## wurtzite GaN in P63mc, La on Ga's site, neutral, 1e20 defects/cm³, averaged over directions
HSE06 (partly with r2SCAN force constants) + T-matrix and Boltzmann transport results
remark: the same calculation in r2SCAN missed its lab check; from a small supercell, whose images affect the defect strongly
lattice thermal conductivity reduction at 300 K: 61 %
excess thermal resistivity at 300 K: 6.6 m K/kW

## WF6 on fluorinated bixbyite In2O3(111) (3.4 bridging F/nm²), coverage 0.56 per nm², reacted: split into WF5 (on In and O) and F (on In), 1 W-F bond opened
ωB97M-V//r2SCAN+rVV10 results
remark: not checked against measurements; other products may be lower
reactive adsorption energy from the gas (negative if exothermic): -2.21 eV

## gaseous BH2(NHMe), name: (methylamino)borane
ωB97M-V without VV10//ωB97X-D3(BJ) results
remark: not checked against measurements
mean static electronic polarizability ⟨α⟩: 5.80 Å³

## diamond cubic Si in Fd-3m, C on Si's site next to interstitial Cl, charge -1, atom: Cl with 1 Si at 2.04 Å and 1 C at 2.49 Å, part of the defect
PBEsol ΔSCF on r2SCAN geometries results
remark: such values missed their lab check, which had only other elements; one k-point can split like atoms by about 0.3 eV
ΔEB(Cl 2p) relative to Cl_i (q = +1): -1.76 eV

## conversion of [MoO2(OH)2(H2O)] to [MoO2(C6H5O3)(OH)(H2O)] in water with uptake of C6H6O3 and release of H2O, ligand, in any protonation state: maltolate
r2SCAN-D4/SMD//B3LYP-D4 with 12 explicit outer waters results
remark: not checked against measurements, and ωB97M-V/SMD's mean absolute error on binding constants is 1.8 log units
logarithm of the equilibrium constant (log_10 K) at 25 °C: 8.1

## Cu at the Σ5 (210)[001] symmetric tilt grain boundary in fcc Ir, substituting for Ir, 6.05 solute atoms per nm²
LAK + Landauer transport results
remark: the same calculation in r2SCAN missed its lab check on pure metals' clean boundaries; may not be converged
solute contribution to the specific grain boundary resistance: 0.571 fΩ m²
areal resistance: 1.06 fΩ m²
R̄: 68.1 %
Landauer G/A: 0.6451 ×10¹⁵ S/m²

## BPSG (Si28B6P4O75 model, Si:B:P = 14:3:2), reaction P-O + HF → P-F + H-O of one molecule with one P-O bond, at a single typical bond 1.56 Å long, where the attacked phosphorus has 4 P–O bonds and the leaving oxygen has 1 O–P and 1 O–Si bonds 151° apart
r2SCAN+rVV10 results
remark: this method missed its lab check on reaction energies; the glass is a bond-switching model
ΔG of reaction at 25 °C, 1 bar per gas: 0.09 eV
ΔG of reaction at 400 °C, 1 bar per gas: 0.67 eV
ΔG of reaction at 900 °C, 1 bar per gas: 1.43 eV

## S at the (11-21)[1-100] symmetric tilt grain boundary in hcp Ru, 1.19 solute atoms per nm²
DFT (PBEsol) results
remark: the same calculation in r2SCAN missed its lab check
segregation energy at the most stable site, relative to the most stable site in bulk Ru (negative = bound): -1.41 eV

## cubic scandia in Ia-3, As_O
DFT (r2SCAN) results
number of unpaired spins in charge state +5: 0.0
number of unpaired spins in charge state +4: 1
number of unpaired spins in charge state +3: 0.0
number of unpaired spins in charge state +1: 0.0
number of unpaired spins in charge state -1: 0.0
local magnetic moment on the As atom in charge state +4, within its PAW sphere: 0.32 μ_B

## beta-gallium(III) oxide in C2/m, Cr_Ga, lowest formation energy configuration for each q
DD-r2SCAN results
remark: the supercell may bias an open shell's anisotropy; not checked against measurements
lowest principal value of the elastic dipole tensor for q = +1, EF = E_VBM (positive = expansive): -3.5 eV
second-largest principal value of the elastic dipole tensor Pij at q = +1 with the Fermi level at the valence band edge (positive sign for expansion): -2.6 eV
P1 in the +1 charge state for EF = Ev (elastic dipole principal values ordered P1 ≥ P2 ≥ P3, positive for dilatation of the crystal): -0.7 eV

## initially bare TiN(100), after adsorbing 8.4 H per nm², 0.71 nm² cell
r2SCAN+rVV10 results
remark: a rebuilt layer, which a real surface needn't reach
E_vac − EF: 3.37 eV
Δφ vs. the unmodified surface: 0.56 eV

## ordered Hf0.5Zr0.5O2 in Pc, N_O, polar orthorhombic phase, Hf and Zr in alternate (001) planes, charge 0, spin 1/2, on the O site with 2 Hf and 1 Zr at a mean 2.11 Å, about C1 symmetry, nucleus: N with 2 Hf at 2.10 to 2.18 Å and 1 Zr at 2.20 Å, part of the defect and with the most spin
hybrid DFT (HSE06) results
remark: this charge is never the stable one
isotropic part of the nitrogen-14 hyperfine tensor: 18.5 MHz
b(¹⁴N) in A∥ = a + 2b: 36.9 MHz
quadrupolar coupling constant CQ for nitrogen-14: 6.07 MHz
electric field gradient asymmetry parameter: 0.15
Voronoi spin population of the atom: 0.841 electrons
site-projected net spin of s character (PAW sphere): 0.017 electrons

## cleavage of surface-bound SiN into adsorbed N and Si atoms on the Co/Si-terminated (100) facet of CoSi
optB88-vdW//rev-vdW-DF2 results
remark: not checked against measurements
ΔE_rxn (species adsorbed separately): 0.54 eV

## removal of one chlorine atom from an isolated InCl2I molecule to leave InClI
B2GP-PLYP-D3(BJ)//ωB97X-D3(BJ) results
remark: not checked against measurements
D_0: 3.55 eV

## a-In–Ga–Zn–O with cation ratio In:Ga:Zn = 3:1:2, O atom (bonded to 1 In, 1 Ga and 1 Zn at 1.92 to 2.05 Å), defect-free, melt-quenched sample 5
HSE06 on r2SCAN geometries results
remark: such values missed their lab check; a learned potential made the glass
¹⁷O C_Q: 4.55 MHz

## amorphous indium-gallium oxide (1:1 In:Ga), Ga atom (bonded to 5 O; 3.24 Å from the defect) at an O vacancy holding one H (charge +1; as H on metal; the missing O was bonded to 3 In and 1 Ga; nearest metals Ga at 1.8 Å, In at 2.3 Å, In at 2.4 Å, Ga at 3.2 Å and In at 3.3 Å)
DFT (r2SCAN) results
remark: not checked against measurements; a learned potential made the glass; without the cell's charged background, about 0.2 eV higher per unit of positive charge; with the core hole its sign may differ
initial-state chemical shift of the Ga 1s binding energy from its mean in the defect-free film: 0.32 eV
initial-state chemical shift of the Ga 1s XPS binding energy from the same atom's defect-free value: 0.10 eV

## bare molybdenum(110) versus amorphous SiO2, OH coverage 4.1 nm⁻², initial uptake of tetrakis(dimethylamido)molybdenum after the inhibitor acetic acid (100 Pa; a layer with a one-molecule gap in each cell wherever it stays), at 10 Pa precursor
transition-state theory on optB88-vdW//r2SCAN+rVV10 (no better than guessing on published processes) results
remark: r2SCAN+rVV10 missed its lab check on sticking probabilities; first steps on ideal surfaces, not a film's selectivity; one patch of a glass that a learned potential made; the slab has a lower form; this approach missed its lab check on selectivity; uptake on SiO2 is rough
log10 uptake rate on Mo(110) minus log10 uptake rate on SiO2 at 150 °C: 0.0

## gas-phase reaction SnMe3(NEtMe) → SnMe3(NHMe) + C2H4
CCSD(T)//PBE0-D3(BJ) results
remark: not checked against measurements
single-step enthalpy barrier at 298 K: 249.7 kJ mol⁻¹

## CHC(ads) on (Ni,Si)-terminated NiSi(111) (Si precoverage = 10.4 atoms/nm²), lateral cell area: 1.16 nm²
rev-vdW-DF2 results
shortest C-Si distance (adsorbate C, surface Si): 1.88 angstrom
shortest C-Ni distance (adsorbate C, surface Ni): 2.18 angstrom
C–C bond length in the adsorbate: 1.40 angstrom
C–H bond length in the adsorbate: 1.10 angstrom

## SiH2(NMe2)2 adsorbed on bare RuAl(110), undissociated, 1.00 molecules/nm²
vdW-DF2 results
remark: at best metastable, as a reacted form is lower in r2SCAN+rVV10
shortest adsorbate–surface N–Ru distance: 2.27 angstrom

## a-SiOCN containing 11 at.% H (Si40O40N18C10H14 cell), reaction Si-N + HCl → Si-Cl + H-N of one molecule with one Si-N bond, for a single 1.72 Å bond selected for its low transition-state energy, attacked Si coordinated by 1 O and 3 N, leaving N by 1 H and 2 Si at 116° and 116° to that bond
PBE0-D3(BJ) on r2SCAN+rVV10 geometries results
remark: the same calculation in r2SCAN+rVV10 missed its lab check on reaction energies; the glass is a bond-switching model; the attacked bond doesn't fully break
ΔE_rxn (vs. free molecule + empty glass, negative = favourable): -0.59 eV

## surface reaction TiCpCl3(ads) + Al(CH3)2Cl(ads) → TiCpCl2(ads) + Al(CH3)2Cl2(ads) on Al-terminated γ-TiAl(110)
rev-vdW-DF2 results
remark: this method missed its lab check; the program warned about an electronic state; a lower minimum lies just before the saddle; only an estimate, as no saddle converged; further bonds break past the saddle
barrier height from the separately adsorbed reactants: 0.11 eV

## first transition state in the aqueous cleavage of the Ge-S bond of Ge(OH)3-SGeH3 (a cluster model of sulfur-passivated germanium) by H2O2 (keeping its O-O bond), 3 further explicit waters, etchant at 1 mol/L, associative path; at this point: Ge-O forms and 2 H transfers
B3LYP-D4/C-PCM results
d(Ge–S) for the bond to the leaving group: 2.250 angstrom
magnitude of the imaginary wavenumber: 575 cm^-1
Ge···O distance for the bond being formed: 1.977 angstrom
angle θ between the incipient bond and the bond to the leaving group (LG): 88 deg

## substitutional S on Al sites at the NiAl(110)/TaN(0001) interface (WC-type TaN, Ta-terminated), area per solute 1.51 nm², supercell with 13:20 surface cells, rotation angle 16.1°, in-plane strains in TaN of 1.5% and -0.6%
RPBE results
remark: not checked against measurements; an idealized interface, with no sites tried inside the TaN
min E_seg vs. substitutional solute in bulk NiAl (E_seg < 0: segregation favored): -1.66 eV

## AlMe2Cl adsorbed on fluorinated bixbyite Y2O3(111), with 3.1 bridging F per nm², undissociated, 0.52 molecules/nm²
RPBE-D3//r2SCAN+rVV10 results
remark: not checked against measurements; counts from the monomer, though the vapour can be largely dimers
electronic adsorption energy ΔE_ads, exothermic negative: -2.50 eV

## RuCp2 adsorbed on Ge(100)-(2×1), with one H on each dimer atom, undissociated, 0.78 molecules/nm²
RPBE-D3//r2SCAN+rVV10 results
remark: not checked against measurements
electronic adsorption energy ΔE_ads, exothermic negative: -0.53 eV

## NH2/W(110), clean surface, undissociated, 0.88 molecules/nm²
RPBE results
remark: at best metastable, as a reacted form is lower in r2SCAN+rVV10
shortest adsorbate–surface N–W distance: 2.19 angstrom

## hydroxylated wurtzite ZnO(0001), with 5.6 bridging OH per nm², Cl atom (in Cl3Zr; bonded to Zr, and to Zn of the surface; one of 2 alike) of the adsorbed product of the step O-H* + ZrCl4 → O-ZrCl3* + HCl, coverage 0.92 per nm²
HSE06 ΔSCF on r2SCAN+rVV10 geometries results
remark: not checked against measurements; the slab has an unscreened polarization field; the product may have lower forms
Cl 2p3/2 binding energy shift relative to Cl bonded to Zr in gas-phase ZrCl4: -4.16 eV

## amorphous indium-gallium oxide (1:5 In:Ga), Ga atom (bonded to 4 O at 1.81 to 1.89 Å) (the higher in coupling of 2 such), defect-free, melt-quenched sample 2
r2SCAN with semicore states results
remark: such values missed their lab check; a learned potential made the glass
gallium-71 quadrupolar coupling C_Q: 19.8 MHz

## amorphous In-Ga-Zn oxide (In:Ga:Zn = 2:1:2), Zn atom (bonded to 4 O; 3.57 Å from the defect) at an O vacancy holding one H (charge -1; as H on metal; the missing O was bonded to 3 In; nearest metals In at 2.1 Å, In at 2.1 Å, In at 2.2 Å, Ga at 3.3 Å and In at 3.3 Å)
DFT (r2SCAN) results
remark: such values missed their lab check; a learned potential made the glass; metals trap two of the electrons, and in HSE06 such forms are almost never as stable as charge +1
⁶⁷Zn NMR quadrupolar coupling parameter C_Q: 15.3 MHz
quadrupolar asymmetry parameter ηQ: 0.30

## gaseous Zn(nBu), name: butylzinc
ωB97M-V//ωB97X-D3(BJ) results
remark: not checked against measurements
IE_v: 6.92 eV
IE_ad: 6.75 eV
E(neutral) − E(anion) with both at the neutral equilibrium geometry: 0.70 eV
adiabatic electron affinity: 0.80 eV
vertical electron detachment energy of the anion: 0.88 eV

## gaseous RuF2(CO)2, name: dicarbonyldifluororuthenium
PBE0-D3(BJ)//ωB97X-D3(BJ) results
remark: not checked against measurements
vertical electron detachment energy of the anion: 4.32 eV